amorphous InGaZnO4 (cooled at 3 K/ps), O atom (neighbours Ga at 1.94 Å (which has 5 O), Ga at 1.99 Å (5 O), Zn at 2.06 Å (4 O), In at 2.22 Å (6 O); H at 2.24 Å; 2.24 Å from the defect) at interstitial H (charge 0; as H on metal; nearest metals In at 2.0 Å, Ga at 2.1 Å, Ga at 2.7 Å, Ga at 2.7 Å and In at 2.8 Å)
functional: DFT (r2SCAN)
remark: a learned potential made the glass; the structure isn't a minimum in HSE06; this form is never the stable one in HSE06
¹⁷O isotropic hyperfine coupling constant: -16.4 MHz
¹⁷O hyperfine principal value (smallest in magnitude): -2.0 MHz
oxygen-17 principal hyperfine parameter A of intermediate magnitude: -2.1 MHz
largest-magnitude ¹⁷O A-tensor principal component: -45.0 MHz

3-atom Ta cluster on Ru(0001), with a full layer of H in fcc hollows, lowest-energy structure found, surface reactions included
functional: r²SCAN+rVV10
remark: this method missed its lab check; it reacts with the surface, and a lower structure may well be missing
per-atom dissociation energy of the supported cluster into isolated adatoms: 1.13 eV
formation energy per atom with respect to bulk metal: 0.52 eV
cohesive energy per atom of the adsorbed cluster, including its bonding to the surface, vs. free atoms (positive = bound): 7.79 eV

the reaction Ti(N(CH3)2)4(g) + 3 [Al(CH3)2Cl]2(g) + 5/2 H2(g) → Al3Ti(s) + 3 Al(CH3)Cl2(g) + 4 CH3NCH2(g) + 9 CH4(g)
functional: ωB97M(2) with measured sublimation enthalpies and rev-vdW-DF2's formation energy of the solid
remark: the same calculation in ωB97M-V missed its lab check
change in enthalpy on reaction, ΔH, at 298 K: 3.48 eV

bulk solid phase of MgCl2 (R-3m), etch reaction MgCl2(s) + 2 CO(g) → MgCl2(CO)2(g)
functional: HSE06-D3(BJ)//r²SCAN+rVV10
remark: only r2SCAN+rVV10 has a lab check's verdict
energy of the overall reaction per atom removed: 1.91 eV

isolated Zr atom on a suspended pristine 1T-PtS2 monolayer, in its adsorbed configuration
functional: r²SCAN+rVV10
remark: this method missed its lab check
perpendicular distance from the mid-plane of the sheet: 1.46 Å

disordered RuO2/Ru(0001) with 3.8 OH nm⁻², a stand-in for ruthenium's native oxide, reaction O-[C3H9Si]* + Ru(EtCp)2 → O-Ru(EtCp)* + [C3H9Si]EtCp (Ru(EtCp)2 = bis(ethylcyclopentadienyl)ruthenium) at a full inhibitor layer of (dimethylamino)trimethylsilane (bound by SiMe3(NMe2) + H* → SiC3H9* + C2H7N; 2.5 per nm²), less one molecule per cell,, surface cell area 1.57 nm², p = 10 Pa
functional: transition-state theory on r²SCAN+rVV10
remark: not checked against measurements; a structure isn't fully relaxed; from a constrained structure, not a true saddle; one patch of a glass that a learned potential made; other bonds change too; the final products' energy is unknown; with estimated vibrations
common logarithm of the net per-site reaction rate in s⁻¹ at 150 °C, competition from other reactions ignored: -36.0
common logarithm of the net per-site reaction rate in s⁻¹ at 250 °C, competition from other reactions ignored: -29.5
common logarithm of the net per-site reaction rate in s⁻¹ at 350 °C, competition from other reactions ignored: -25.0

a-InZnO (In:Zn = 1:5), In atom (neighbours O at 2.04, 2.09, 2.11, 2.26 and 2.28 Å; nearest metal Zn at 3.05 Å; 4.78 Å from the defect) at an O vacancy holding two H (charge +1; as two H on metals; the missing O was bonded to 4 Zn; nearest metals Zn at 1.8 Å, Zn at 1.9 Å, Zn at 2.3 Å, Zn at 2.4 Å and Zn at 3.1 Å)
functional: LAK on r²SCAN geometries
remark: a learned potential made the glass; the structure isn't a minimum in HSE06; this form is never the stable one in HSE06
atomic s spin population ρs in the PAW sphere: -0.001 electrons
p component of the local spin magnetization in the PAW sphere: -0.001 electrons
net spin of d character in the atom's projector augmented-wave sphere: 0.001 electrons

a free-standing (100) film of 6 cation layers cut from antipolar orthorhombic (Pbca) HfO2, indexed on a 10.0 × 5.2 × 5.0 Å cell, with 1 × (O replaced by 2 F) on each face per 26 Å² cell
functional: r²SCAN+rVV10
remark: not checked against measurements
average bond distance in metal layer 1 counting inward from the surface (mean of top and bottom): 2.071 Å
average bond distance in metal layer 2 counting inward from the surface (mean of top and bottom): 2.131 Å
average bond distance in metal layer 3 counting inward from the surface (mean of top and bottom): 2.134 Å